Simulation summary

At the DFT (r2SCAN) level, Y2ScSi2 (space group P4/mbm) shows a formation energy of -0.83 eV per atom.

At the r2SCAN+rVV10 level, MgGe$_{2}$N$_{2}$ (space group P-3m1, trigonal) shows a volume of 13.5 Å³ per atom.